Calculated properties

Crystal; Case; Method; Result
aqueous-phase [MoF₂(H₂O)₄]+; octahedral coordination, spin quartet; ωB97M-V/SMD//B3LYP-D4 with no outer waters; "intrinsic atomic orbital partial charge on molybdenum 1.56 e; mean partial charge per fluorine ligand in the intrinsic atomic orbital basis -0.66 e; ⟨q_IAO⟩ of the H₂O ligands 0.19 e; partial charge on the most positive H atom from intrinsic atomic orbital analysis 0.445 e; net spin population (α − β) on Mo 2.80"
[MoCl₃(OH)(H₂O)₂]⁻ in aqueous solution; octahedral coordination, spin quartet; ωB97M-V/SMD//B3LYP-D4 with no outer waters; "intrinsic atomic orbital partial charge on molybdenum 1.21 e; mean partial charge per chlorine ligand in the intrinsic atomic orbital basis -0.64 e; ⟨q_IAO⟩ of the H₂O ligands 0.15 e; IAO partial charge of the OH ligand -0.59 e; partial charge on the most positive H atom from intrinsic atomic orbital analysis 0.433 e; net spin population (α − β) on Mo 2.81"
[MoCl₄(H₂O)₂]⁻ in aqueous solution; octahedral coordination, spin quartet; ωB97M-V/SMD//B3LYP-D4 with no outer waters; "intrinsic atomic orbital partial charge on molybdenum 1.14 e; mean partial charge per chlorine ligand in the intrinsic atomic orbital basis -0.61 e; ⟨q_IAO⟩ of the H₂O ligands 0.16 e; partial charge on the most positive H atom from intrinsic atomic orbital analysis 0.434 e; net spin population (α − β) on Mo 2.82"
aqueous [MoO2(C2H3O3)(OH)(H2O)]; "distorted octahedral, singlet, ligand bound by 1 alcohol OH and 1 carboxyl O, protonated at coordinated alcohol O; ligand, in any protonation state: glycolate"; ωB97M-V/SMD//B3LYP-D4 with no outer waters; "intrinsic atomic orbital partial charge on molybdenum 1.88 e; intrinsic atomic orbital charge on the glycolate ligand -0.45 e; average IAO charge per oxo ligand -0.58 e; IAO partial charge of the OH ligand -0.38 e; total IAO partial charge of the H₂O ligand 0.12 e; partial charge on the most positive H atom from intrinsic atomic orbital analysis 0.440 e"
[MoO₃Cl]⁻ in aqueous solution; tetrahedrally coordinated, S = 0 state; ωB97M-V/SMD//B3LYP-D4 with no outer waters; "intrinsic atomic orbital partial charge on molybdenum 1.74 e; IAO partial charge on coordinated Cl -0.48 e; average IAO charge per oxo ligand -0.75 e"
[MoO₂(C₂HO₄)₂(H₂O)₂] species in an aqueous medium; "distorted octahedral, singlet, ligand bound by 2 carboxyl O, protonated at carboxyl O ×2; ligand, in any protonation state: oxalate"; ωB97M-V/SMD//B3LYP-D4 with no outer waters; "intrinsic atomic orbital partial charge on molybdenum 1.88 e; mean intrinsic atomic orbital charge per oxalate ligand -0.55 e; ⟨q_IAO⟩ of the H₂O ligands 0.12 e; average IAO charge per oxo ligand -0.51 e; partial charge on the most positive H atom from intrinsic atomic orbital analysis 0.443 e"
MoO₃(O₂)²⁻ ion in water solution; "roughly trigonal bipyramidal, singlet, ligand bound by 2 O; ligand, in any protonation state: peroxide"; ωB97M-V/SMD//B3LYP-D4 with no outer waters; "intrinsic atomic orbital partial charge on molybdenum 1.82 e; q_IAO(O₂ ligand) -1.18 e; average IAO charge per oxo ligand -0.88 e"
MoO₃(C₉H₆NO)(OH)²⁻ ion in water solution; "distorted octahedral, singlet, ligand bound by 1 phenolic O and 1 ring N; ligand, in any protonation state: 8-hydroxyquinolinate"; ωB97M-V/SMD//B3LYP-D4 with no outer waters; "intrinsic atomic orbital partial charge on molybdenum 1.79 e; intrinsic atomic orbital charge on the 8-hydroxyquinolinate ligand -0.60 e; average IAO charge per oxo ligand -0.84 e; IAO partial charge of the OH ligand -0.66 e; partial charge on the most positive H atom from intrinsic atomic orbital analysis 0.363 e"
[MoOCl(OH)₂(H₂O)₂] species in an aqueous medium; spin doublet, distorted octahedral coordination; ωB97M-V/SMD//B3LYP-D4 with no outer waters; "intrinsic atomic orbital partial charge on molybdenum 1.71 e; IAO partial charge on coordinated Cl -0.57 e; ⟨q_IAO⟩ of the H₂O ligands 0.15 e; average IAO charge per hydroxide ligand -0.44 e; IAO-derived charge on the oxo (=O) ligand -0.55 e; partial charge on the most positive H atom from intrinsic atomic orbital analysis 0.445 e"
MoO₂F₄²⁻ ion in water solution; singlet with an octahedral ligand arrangement; ωB97M-V/SMD//B3LYP-D4 with no outer waters; "intrinsic atomic orbital partial charge on molybdenum 2.02 e; mean partial charge per fluorine ligand in the intrinsic atomic orbital basis -0.66 e; average IAO charge per oxo ligand -0.68 e"
aqueous [MoO2(HPO4)(OH)(H2O)2]⁻; "distorted octahedral, singlet, ligand bound by 1 phosphoryl O, protonated at phosphoryl O; ligand, in any protonation state: phosphate"; ωB97M-V/SMD//B3LYP-D4 with no outer waters; "intrinsic atomic orbital partial charge on molybdenum 1.88 e; q_IAO(HPO₄ ligand) -1.35 e; average IAO charge per oxo ligand -0.61 e; ⟨q_IAO⟩ of the H₂O ligands 0.05 e; IAO partial charge of the OH ligand -0.41 e; partial charge on the most positive H atom from intrinsic atomic orbital analysis 0.431 e"
[MoO₂(H₃SiO₄)₂(H₂O)₂] species in an aqueous medium; "distorted octahedral, singlet, ligand bound by 2 O, protonated at O ×6; ligand, in any protonation state: silicate"; ωB97M-V/SMD//B3LYP-D4 with no outer waters; "intrinsic atomic orbital partial charge on molybdenum 1.89 e; average net charge per H₃SiO₄ ligand from IAO population analysis -0.40 e; average IAO charge per oxo ligand -0.59 e; ⟨q_IAO⟩ of the H₂O ligands 0.05 e; partial charge on the most positive H atom from intrinsic atomic orbital analysis 0.433 e"
aqueous [MoCl4(H2O)2]; distorted octahedral, triplet; ωB97M-V/SMD//B3LYP-D4 with no outer waters; "intrinsic atomic orbital partial charge on molybdenum 1.28 e; mean partial charge per chlorine ligand in the intrinsic atomic orbital basis -0.41 e; ⟨q_IAO⟩ of the H₂O ligands 0.18 e; partial charge on the most positive H atom from intrinsic atomic orbital analysis 0.442 e; net spin population (α − β) on Mo 1.83"
[MoO₃(C₂H₃O₂)(C₂H₄O₂)]⁻ in aqueous solution; "distorted octahedral, singlet, ligand bound by 3 carboxyl O, protonated at carboxyl O; ligand, in any protonation state: acetate"; ωB97M-V/SMD//B3LYP-D4 with no outer waters; "intrinsic atomic orbital partial charge on molybdenum 1.81 e; q_IAO(C₂H₄O₂ ligand) -0.01 e; q_IAO(C₂H₃O₂ ligand) -0.58 e; average IAO charge per oxo ligand -0.74 e; partial charge on the most positive H atom from intrinsic atomic orbital analysis 0.388 e"